When lepidocrocite-type VO2H (Cmc21, no. 36) is calculated with r²SCAN+U+rVV10, the mean atomic volume is 9.2 Å³ per atom.